[PW6B95-D3(BJ)//ωB97X-D3(BJ)] the gas-phase ligand exchange MoH(O)2Cl + AlH3 → MoH2(O)2 + AlH2Cl (remark: not checked against measurements): ΔrH(298 K) = -10.6 kJ mol⁻¹
[rev-vdW-DF2] BH3* dissociation to BH2* + H* on Cl/Ru(0001) with 6.9 Cl atoms/nm², periodic surface cell of 1.02 square nanometres (remark: the saddle has no imaginary mode on a rigid slab; the saddle is mainly another motion than the bond's breaking): B-H bond length in the transition state (breaking bond) = 1.36 Å, transition-state net Bader charge of the adsorbate = -0.20 e, ZPVE correction to the forward barrier height = -0.02 eV
[transition-state theory on r2SCAN+rVV10 with PBEsol's prefactor] a single Na adatom on Pd(100) (remark: this method missed its lab check on barriers; the slab's magnetism may be an artefact): k_hop per path along the easiest direction (T = 25 °C) = 7.4e+09 s⁻¹, k_hop per path along the easiest direction (T = 100 °C) = 2.3e+10 s⁻¹, k_hop per path along the easiest direction (T = 250 °C) = 8.6e+10 s⁻¹
[optB88-vdW//rev-vdW-DF2] reaction SiHCl3* → SiCl3* + H* on Si-terminated MnP-type RhSi(011) (axes b < a < c) precovered with 3.8 CH2CHCH2 per nm², periodic surface cell of 1.58 square nanometres (remark: the same calculation in rev-vdW-DF2 missed its lab check on clean surfaces' barriers; the layer has a lower arrangement that the search missed; the layer rearranges into a higher form than its reference, and a lower one may exist; it binds differently on the clean surface; further bonds break past the saddle): ΔΔE_TS (covered − clean, each vs. gas phase) = 0.19 eV
[HSE06 ΔSCF on r2SCAN+rVV10 geometries] Ge(100)-(2×1), with one OH and one H on each dimer, and every OH on the same side of the row, C atom (in C2H6In; bonded to 3 H and In; one of 2 alike) of reacted InMe3 (split into C2H6In (on O) and CH3 (on Ge)), coverage 0.78 per nm² (remark: not checked against measurements; other products may be lower): C 1s core-electron binding energy shift (ΔCEBE) from C attached to 3 H and one In in gaseous Me3In = -0.84 eV
[r2SCAN+rVV10//rev-vdW-DF2] the reaction O2* → 2 O* on Rh(211) precovered with 2.8 CH2CHCH2 per nm², 1.07 nm² cell (remark: not checked against measurements; the layer rearranges into a higher form than its reference, and a lower one may exist; the slab's lower magnetic state isn't used): ΔE of reaction with adsorbates at infinite separation = -2.22 eV
[r2SCAN+rVV10] tetragonal (P42/nmc) Hf0.5Zr0.5O2 with Al on 6.25% of the cation sites and Ta on 6.25% of the cation sites, clamped to the polar phase's (001) plane at 0% biaxial strain, in its own lowest orientation, one quasi-random Hf14Zr14Al2Ta2O64 cell (remark: the tetragonal cell is distorted, and is tetragonal only on average): ρ = 8.173 g/cm^3, effective polar phonon frequency ω_eff = 241 cm⁻¹
[transition-state theory with Eckart tunneling on ωB97M-V//ωB97X-D3(BJ)] gas-phase reaction of Hf(N(CH3)2)4 with Si2H6 to form Hf(N(CH3)2)3(SiH3) and SiH3N(CH3)2 (remark: not checked against measurements): log10 of the per-collision reaction probability at 100 °C in the high-pressure limit = -14.4, log10 of the per-collision reaction probability at 200 °C in the high-pressure limit = -12.8, log10 of the per-collision reaction probability at 300 °C in the high-pressure limit = -11.8, log10 of the per-collision reaction probability at 400 °C in the high-pressure limit = -11.0